Stillinger-Weber (force field) gives Zn2SeTe in P3m1 (at 2 GPa) (remark: without LO-TO splitting) a highest-frequency Γ mode without LO–TO splitting of 330 cm⁻¹. PET-OMAD-S (machine-learned potential) predicts that Li2 Pb1 S1 Se2 in #36 (remark: without LO-TO splitting) has a highest-frequency Γ mode without LO–TO splitting of 353 cm⁻¹. SOGGA predicts that gamma′-Ni3Al in Pm-3m (remark: without LO-TO splitting) has a highest-frequency Γ mode without LO–TO splitting of 353 cm⁻¹. DFT-PBEsol gives Sc4Al3N7 in R3m (remark: without LO-TO splitting) a highest-frequency Γ mode without LO–TO splitting of 738 cm⁻¹. rev-vdW-DF2 gives TlHSe in Pm (remark: without LO-TO splitting) a highest-frequency Γ mode without LO–TO splitting of 2207 cm⁻¹. PET-OMat-S (machine-learned potential) gives Sr2Al2O5 in C2/m (remark: without LO-TO splitting) a highest-frequency Γ mode without LO–TO splitting of 718 cm⁻¹. optPBE-vdW predicts that Ag1 Pd1 Rh1 Ta1 in #47 (remark: without LO-TO splitting) has a highest-frequency Γ mode without LO–TO splitting of 215 cm⁻¹. DFT-r2SCAN gives Bi2 Hf3 P2 Zr1 in #156 (remark: without LO-TO splitting) a highest-frequency Γ mode without LO–TO splitting of 373 cm⁻¹. DFT-r2SCAN gives Al3 As1 In1 P2 Sb1 in #38 (P = 4.5 GPa) (remark: without LO-TO splitting) a highest-frequency Γ mode without LO–TO splitting of 424 cm⁻¹. DFT (LDA) predicts that Ag1 O2 Sr1 in #123 (remark: without LO-TO splitting) has a highest-frequency Γ mode without LO–TO splitting of 595 cm⁻¹. DFT-HSE06 gives Ag5 Sn1 in #155 (remark: without LO-TO splitting) a highest-frequency Γ mode without LO–TO splitting of 153 cm⁻¹. optB88-vdW gives Pb1 Y1 Zr1 in #129 (remark: without LO-TO splitting) a highest-frequency Γ mode without LO–TO splitting of 195 cm⁻¹. rVV10 predicts that Br5 I1 Li2 Te1 in #8 (remark: without LO-TO splitting) has a highest-frequency Γ mode without LO–TO splitting of 262 cm⁻¹. PET-MAD-S 1.6 (machine-learned potential) predicts that Ag1 Ba2 F8 La1 in #139 (remark: without LO-TO splitting) has a highest-frequency Γ mode without LO–TO splitting of 390 cm⁻¹. DFT-r2SCAN predicts that Ba1 Ga1 in #166 (+1.5% uniaxial deformation along [11-20]) (remark: without LO-TO splitting) has a highest-frequency Γ mode without LO–TO splitting of 211 cm⁻¹. MACE-MPA-0 (machine-learned potential) predicts that RbTl2NbSe4 in I-42m (at 3 GPa) (remark: without LO-TO splitting) has a highest-frequency Γ mode without LO–TO splitting of 298 cm⁻¹. PET-MAD-S 1.6 (machine-learned potential) gives Ga5 N4 Sb1 in #44 (in the Ga5N4As lattice) (remark: without LO-TO splitting) a highest-frequency Γ mode without LO–TO splitting of 691 cm⁻¹. DFT-r2SCAN gives Al1 Ca2 Zn2 in #71 (remark: without LO-TO splitting) a highest-frequency Γ mode without LO–TO splitting of 281 cm⁻¹. PET-OMat-S (machine-learned potential) predicts that Ga2 Gd1 Ir2 in #139 (-2% uniaxial deformation along [001]) (remark: without LO-TO splitting) has a highest-frequency Γ mode without LO–TO splitting of 273 cm⁻¹. DFT-HSE06 predicts that Cu2ThSb2 in P-3m1 (on the lattice of Na2ThSb2) (remark: without LO-TO splitting) has a highest-frequency Γ mode without LO–TO splitting of 152 cm⁻¹. DFT-r2SCAN predicts that TiTaMnNi in F-43m (+0.5% biaxial strain in the (001) plane) (remark: without LO-TO splitting) has a highest-frequency Γ mode without LO–TO splitting of 266 cm⁻¹. DFT-r2SCAN predicts that ordered Si0.75Ge0.25O2 in #148 (remark: without LO-TO splitting) has a highest-frequency Γ mode without LO–TO splitting of 833 cm⁻¹. PBEsol+D3(BJ) predicts that Ag1 Cd1 I3 in #12 (remark: without LO-TO splitting) has a highest-frequency Γ mode without LO–TO splitting of 170 cm⁻¹. PET-OMat-S (machine-learned potential) gives Mg3HgS4 in Cmmm (remark: without LO-TO splitting) a highest-frequency Γ mode without LO–TO splitting of 303 cm⁻¹. PET-OMAD-S+D3(BJ) (machine-learned potential) gives GaAl5N6 in P31m (remark: without LO-TO splitting) a highest-frequency Γ mode without LO–TO splitting of 733 cm⁻¹. DFT-r2SCAN gives Ba3 Se1 Te2 in #71 (remark: without LO-TO splitting) a highest-frequency Γ mode without LO–TO splitting of 111 cm⁻¹. DFT-HSE06 predicts that CdMg2S2Se in R3m (remark: without LO-TO splitting) has a highest-frequency Γ mode without LO–TO splitting of 342 cm⁻¹. Stillinger-Weber (force field) predicts that ordered Cd0.5Hg0.5S in #122 (under biaxial strain of +1.5% in the (100) plane, other dimensions fixed) (remark: without LO-TO splitting) has a highest-frequency Γ mode without LO–TO splitting of 358 cm⁻¹. DFT-r2SCAN predicts that δ-Pd2Al3 in P-3m1 (remark: without LO-TO splitting) has a highest-frequency Γ mode without LO–TO splitting of 341 cm⁻¹. MACE-MPA-0+D3(BJ) (machine-learned potential) gives Al2 Ca2 Se5 in #164 (under biaxial strain of +1.5% in the (0001) plane, other dimensions fixed) (remark: without LO-TO splitting) a highest-frequency Γ mode without LO–TO splitting of 437 cm⁻¹. DFT-PBEsol gives Cs1 Cu1 O2 in #63 (remark: without LO-TO splitting) a highest-frequency Γ mode without LO–TO splitting of 659 cm⁻¹. DFT-r2SCAN gives Na3HF2 in P-3m1 (remark: without LO-TO splitting) a highest-frequency Γ mode without LO–TO splitting of 910 cm⁻¹.